Simulation summary

Ga1 In1 N5 Sc3 in Cm, #8 was studied in DFT-PBE, where its m_e* equals 0.46 m_0.
NiAs-type PtBi in P63/mmc was studied in DFT-PBEsol, where its heat of formation equals -0.26 eV per atom.
1T-HfSe2 in P-3m1 (-1.5% biaxial strain in the (0001) plane) was studied in DFT (LDA), where its mean atomic volume equals 22.6 Å³ per atom.
Within GW (G₀W₀@PBE), Ga1 N3 Y2 in P3m1, #156 is found to have a calculated band-gap energy of 1.65 eV.
Al1 Ga1 Se8 V2 in C2, #5 (ε_biax = +1.5% in the (001) plane) was studied in r²SCAN+D3(BJ)-ATM, where its calculated band-gap energy equals 0.39 eV.
Within CHGNet 0.3.0 (machine-learned potential), Ta1 W1 in Cmmm, #65 (ε_biax = -3.6% in the (100) plane) (remark: without LO-TO splitting) is found to have a top zone-centre optical mode of 111 cm-1.
A 2D form of Ga1 Te1 was studied in DFT-PBEsol, where its m_e* equals 0.27 m_0.
Within DFT-PBEsol, As1 Ga4 P2 Sb1 in P1, #1 (constrained to the In4P2AsSb lattice) is found to have a calculated band-gap energy of 0.00 eV.